{"formula": "amorphous SiO2 with 4.1 OH per nm²", "case": "band of the C-C stretch of CH bonded to two C and Hf (one mode per cell) at the reacting site before the step O-H* + (O)2Hf(C5H5)(NMe2)* → (O)3Hf(C5H5)* + HNMe2 (earlier: HfCp(NMe2)3 binds at O-H and loses NMe2 as HNMe2, then the grafted group loses NMe2 as HNMe2 to another O-H), 1.5 nm² cell", "xc": "GGA-PBEsol", "remark": "one small patch, and a learned potential made the glass", "d_avg of the bonds involved in the stretching mode [Å]": 1.419}